CH3CCHCCH2 adsorbed on Al/Cu-terminated η2-CuAl(001) (axes b < c < a); rev-vdW-DF2; adsorbate net charge from Bader charge analysis: -1.67 e; adsorbate-induced work function change, one adsorbate per 1.23 nm²: -0.05 eV; highest harmonic wavenumber of the adsorbate: 3024 cm⁻¹
CHCCCO adsorbed on Ir(100); rev-vdW-DF2; adsorbate net charge from Bader charge analysis: -0.59 e; adsorbate-induced work function change, one adsorbate per 1.19 nm²: -0.01 eV; highest harmonic wavenumber of the adsorbate: 3024 cm⁻¹
atomic I adsorbed on Ni/Si-terminated NiSi(111) precovered with 8.6 CO per nm², 1.16 nm² cell; rev-vdW-DF2 (remark: the surface itself rearranges; the layer rearranges into a higher form than its reference, and a lower one may exist); adsorbate net charge from Bader charge analysis: -0.36 e; work function change upon adsorption, ΔΦ: 0.02 eV; highest harmonic wavenumber of the adsorbate: 135 cm⁻¹
O3 adsorption complex on graphite(0001), coverage 0.77 per nm², intact; r²SCAN+rVV10; Q_Bader(adsorbate), net: -0.27 e; adsorption-induced work function change: 0.95 eV
CH2CHCH adsorbate on the Si-terminated (011) surface of IrSi (axis setting b < a < c) precovered with 15.3 Si atoms per nm², 1.57 nm² cell; rev-vdW-DF2 (remark: the surface itself rearranges; an adsorbed state may be short-lived; the layer is metastable); adsorbate net charge from Bader charge analysis: -1.29 e; work function change upon adsorption, ΔΦ: -0.31 eV; highest harmonic wavenumber of the adsorbate: 3012 cm⁻¹
O3 adsorbate on the (110) face of fluorinated rutile GeO2, 5.6 terminal F/nm² and 5.6 bridging F/nm², coverage 0.93 per nm², intact; r²SCAN+rVV10; Q_Bader(adsorbate), net: 0.01 e; adsorbate-induced shift of the vacuum level: -0.23 eV
PH3 adsorbate on fluorinated hexagonal La2O3(0001), σ(F) = 15.0 nm⁻², coverage 0.83 per nm², intact; r²SCAN+rVV10 (remark: one of several forms of this termination; the surface is metastable, as it has a lower form); Q_Bader(adsorbate), net: 0.07 e; adsorbate-induced shift of the vacuum level: -0.57 eV
Ti(NMe2)4 adsorbed on GaN(0001), with OH on three in four of the top Ga atoms and H2O on the rest, coverage 0.95 per nm², intact; r²SCAN+rVV10 (remark: the slab has an unscreened polarization field; the surface is metastable, as it has a lower form; at best metastable, as a reacted form is lower in r2SCAN+rVV10); Q_Bader(adsorbate), net: 0.04 e; adsorbate-induced shift of the vacuum level: -0.23 eV